Within DFT-r2SCAN, tetragonal ScNi4Cu8 (space group I4/mmm) is found to have a σ_abs/V for a small spherical nanoparticle in water at λ = 400–700 nm of 16 μm²/μm³ and a σ_abs/V for a small spherical nanoparticle in water at λ = 700–1350 nm of 4.9 μm²/μm³.

tetragonal HfNi2Si3 (space group I4/mmm) was studied in DFT-r2SCAN, where its σ_abs/V for a small spherical nanoparticle in water at λ = 400–700 nm equals 11 μm²/μm³ and its σ_abs/V for a small spherical nanoparticle in water at λ = 700–1350 nm equals 5.5 μm²/μm³.